Calculated properties

Task: estimate the r²SCAN+rVV10 result for La6MnSb2 [P-62m].
Answer: magnetization M 0.14 μB/atom

Q: What does r2SCAN meta-GGA give for HfLa₃N₄ [Cmmm, no. 65]?
A: The formation energy from the elements is -1.57 eV atom⁻¹.

Task: estimate the r2SCAN meta-GGA result for BaMn2As2 [I4/mmm].
Answer: spacing between the uppermost valence band and the next one of like spin 0.09 eV

Task: estimate the r²SCAN+rVV10 result for CdYCsS₃ [Cmcm, no. 63].
Answer: average Bader volume of Cs 37.2 Å3, average Bader volume of Y 14.6 Å3, average Bader volume of Cd 18.6 Å3 and average Bader volume of S 32.9 Å3

Task: estimate the r2SCAN meta-GGA result for ZnRh₃CaSi [P6̄m2, no. 187].
Answer: real part of the dielectric function at 633 nm -8.1 and imaginary dielectric function ε2(633 nm) 13

Q: What does r2SCAN meta-GGA give for Rh₂PdCdO₆ [Cmmm, no. 65]?
A: The density of states at the Fermi level is 0.44 per eV per atom.

Task: estimate the HSE06 hybrid DFT result for RbSn2MoF8 [P-1].
Answer: calculated Eg 3.72 eV

Q: What does r2SCAN meta-GGA give for Al₄HgO₇ [C2/c, no. 15]?
A: The cell volume per atom is 12.4 Å3/atom.

Q: What does r2SCAN meta-GGA give for Na4Y3ScS8 [R-3m]?
A: The valence-band hole effective mass within the ab plane is 0.69 mₑ and the m*h,∥c is 3.7 mₑ.

Q: What does r²SCAN shifted to the HSE06 gap give for RbH2PO4·H2O [P21/c]?
A: The E_onset (direct absorption, α = 1/μm) is 7.89 eV, the calculated onset energy in excess of the band gap Eg is 0.71 eV, the E_onset (direct absorption, α = 10/μm) is 8.93 eV, the direct optical absorption coefficient α at λ = 589 nm is 0.00 per μm and the theoretical maximum power conversion efficiency of a 0.5 μm thick solar cell from direct absorption is 0.0 %.

Q: What does r2SCAN meta-GGA give for Ni₂CoAs₄ [C2/m, no. 12]?
A: The bulk resistivity times mean free path along the axis where the product is largest is 27.4 ×10⁻¹⁶ Ω m².

Task: estimate the r2SCAN meta-GGA result for CsNO₃ [P3₁, no. 144].
Answer: modulus of elasticity in shear 10.6 GPa, E 27.2 GPa, Poisson ratio 0.28, density 3.69 g/cm^3, bulk modulus 20.7 GPa and Ranganathan–Ostoja-Starzewski anisotropy index 0.07
When CsNO3 (P31) is measured, the density is 3.68 g/cm³ (288 to 298 K) and the bulk modulus is 19.2 GPa.

Task: estimate the r2SCAN meta-GGA result for Ga₂PtNiTi₂ [P6̄m2, no. 187].
Answer: B0 162 GPa

Q: What does r2SCAN meta-GGA give for Rh5Ir7 [C2/m]?
A: The partial DOS of Rh 4d states at EF per eV and Rh atom is 1.10 and the partial DOS of Ir 5d states at EF per eV and Ir atom is 0.95.

Q: What does r2SCAN meta-GGA give for BiZnTi₆ [P6̄m2, no. 187]?
A: The D(EF) with spin-orbit interaction is 0.59 per eV per atom.

Q: What does r²SCAN+rVV10 give for Bi₂AlLiK₂ [Ibam, no. 72]?
A: The Al–Bi nearest-neighbor distance is 2.82 Å, the Li–Bi nearest-neighbor distance is 2.97 Å and the K–Bi nearest-neighbor distance is 3.55 Å.